compound, case, functional, remark, base-10 logarithm of the per-site reverse rate constant in s⁻¹ at 300 °C and unit coverages
reaction Si3H8* → SiH3SiH2* + SiH3* on Si-terminated PtSi(011) (axes b < a < c) precovered with 4.4 PF3 per nm², slab area 1.58 × 10⁻¹⁴ cm² per cell, harmonic transition-state theory on r2SCAN+rVV10//rev-vdW-DF2, "the same calculation in rev-vdW-DF2 missed its lab check on clean surfaces' barriers; the surface itself rearranges; the layer rearranges into a higher form than its reference, and a lower one may exist; an adsorbed state may be short-lived; the layer rearranges into a lower form than its reference; the layer has a lower arrangement that the search missed; the search may have missed a lower arrangement of the layer; only an estimate, as no saddle converged; may be too fast, as any rise to the separated fragments isn't counted", 4.0